Calculated properties

diffusion of the Si self-interstitial along the coincidence interface of tetragonal MoSi2(110) with two sheets of graphene, 4:13 interface supercell, layers twisted by 13.9°, graphene lattice strained 2.1% and 1.8%
functional: rev-vdW-DF2
remark: the same calculation in r2SCAN missed its lab check; an idealized interface
segregation energy from the same defect in bulk MoSi2 (negative if bound): -4.51 eV

diffusion of the Si vacancy along the (103)[010] symmetric tilt grain boundary in C11b MoSi2
functional: r²SCAN
remark: not checked against measurements
segregation energy from the same defect in bulk MoSi2 (negative if bound): -2.02 eV

diffusion of the Si self-interstitial along the coincidence interface of tetragonal MoSi2(110) with N-terminated WC-type TaN(0001), matched at 4:9 surface cells, rotated by 0.1°, TaN strained by 2.8% and 2.5%
functional: RPBE
remark: the same calculation in r2SCAN missed its lab check; an idealized interface
segregation energy from the same defect in bulk MoSi2 (negative if bound): -5.93 eV